DFT results

[optPBE-vdW] Nb14WRh (space group Cmmm): average DOS within approximately ±0.4 eV of the Fermi level = 1.084 states/eV per atom
[HSE06] AlMoTiN (space group #164), neutral Al antisite on the Ti site, 32-atom supercell: average DOS within approximately ±0.4 eV of the Fermi level = 0.443 states/eV per atom
[HSE06] Sc3Y5 (space group #99), neutral vacancy on the Sc sublattice (next to 4 Sc and 8 Y), 32-atom supercell: average DOS within approximately ±0.4 eV of the Fermi level = 1.442 states/eV per atom
[BEEF-vdW] HgSn2PbTe4 (space group #10), neutral Pb antisite on the Hg site, 32-atom supercell: average DOS within approximately ±0.4 eV of the Fermi level = 0.304 states/eV per atom
[SG4] NaCl-type InSe, Hf at the In position, 1 of 16 replaced: average DOS within approximately ±0.4 eV of the Fermi level = 0.423 states/eV per atom
[HSEsol] Pd8Al7Ga (space group Fd-3m), far pair: average DOS within approximately ±0.4 eV of the Fermi level = 0.283 states/eV per atom
[PBEsol] Sc4Pt2NiZn (space group R-3m), Zr substituting for Sc (14-fold site), 1 in 16: average DOS within approximately ±0.4 eV of the Fermi level = 0.721 states/eV per atom
[r²SCAN+SOC] Sn3Ca5H (space group #69): average DOS within approximately ±0.4 eV of the Fermi level = 0.443 states/eV per atom